First-principles data

- Ga3AlAsSb3 (Cm): vdW-DF-cx (remark: doubtful: it includes the strain energy of another functional's geometry) formation energy -0.17 eV/atom
- trigonal lithium hexafluorosilicate (Li2SiF6) (P-31m), same cell size and shape as Li2TiF6: PBEsol (remark: doubtful: two programs disagree under PBEsol) static dielectric constant 14.8
- hexagonal Li2Ca2SbBi (P-6m2): SG4 (remark: without LO-TO splitting) highest zone-center phonon 392 cm-1
- WC-type niobium nitride (P-6m2), ε_[11-20] = -3%, uniaxial: r2SCAN+D3(BJ) calculated band gap 0.00 eV [measured: unstrained NbN (δ, cubic, Fm-3m): band gap = 0 eV (a metal, no gap)]
- cubic ErInCu4 (F-43m): PBEsol+SOC density of states within about 0.2 eV of the Fermi level 1.303 states/eV per atom, largest spin moment on one atom 2.401 μB, largest orbital moment on one atom, in size 3.358 μB
- tetragonal CuAl2PS2 (I-4m2): r²SCAN (remark: without LO-TO splitting) highest zone-center phonon 470 cm-1
- cubic VSi (P213): r²SCAN density 5.019 g/cm³, mean distance to the nearest neighbour 2.377 Å, lattice constant a 4.711 Å, mean distance from the V site to its 13 nearest neighbours 2.696 Å
- orthorhombic CaSn2 (Cmcm): MACE-MPA-0 (machine-learned potential) (remark: without LO-TO splitting) highest zone-center phonon 185 cm-1
- K3LuBrCl5 (P1): PET-MAD-S 1.6 (machine-learned potential) volume 32.6 Å³/atom
- trigonal Cu2In2Sn (P-3m1), same cell size and shape as Rh2In2Sn: r²SCAN density of states within about 0.2 eV of the Fermi level 0.327 states/eV per atom, Drude plasma energy (mean over directions) 7.487 eV, Drude plasma energy (in the basal plane) 7.656 eV, Drude plasma energy (along c) 7.136 eV, resistivity times mean free path, ρλ (mean over directions) 9.799 10⁻¹⁶ Ω m², resistivity times mean free path, ρλ (in the basal plane) 9.372 10⁻¹⁶ Ω m²
- orthorhombic Ge2Sn4SiC (Amm2), ε_[100] = +1.6%, uniaxial: r²SCAN (remark: without LO-TO splitting) highest zone-center phonon 492 cm-1
- Ti3Sn (Pm-3m), +0.5% uniaxial strain along [111]: HSE06 (remark: doubtful) mean Fermi velocity 2.222 10⁵ m/s